DFT results

Formula & Space group & lab value & Functional & Formation energy [eV per atom] \\
\hline
MgF2 & Fd-3m & MgF2 (sellaite, P42/mnm): formation enthalpy = -1124.2 kJ/mol (298.15 K) & DFT-r2SCAN & -3.60 \\
FeO$_{2}$ & #162 & - & DFT-r2SCAN & -1.37 \\
Na3Ag2Cu(CN)6 & C2/m & - & DFT-r2SCAN & -0.03 \\
YFe$_{2}$Ge$_{2}$ & #139 & - & DFT-r2SCAN & -0.47 \\